rutile SnO2, Y replacing Sn (YSn), charge +1, spin 1, about C2v symmetry, nucleus: Sn with 6 O at 2.04 to 2.09 Å, 3.66 Å from the atom with the most spin, mean of 4 alike by r²SCAN on HSE06 geometries (remark: the isotropic part lacks core polarization) → isotropic ¹¹⁹Sn hyperfine coupling constant A_iso 17.8 MHz, anisotropic ¹¹⁹Sn hyperfine coupling constant b (A∥ = a + 2b) -0.57 MHz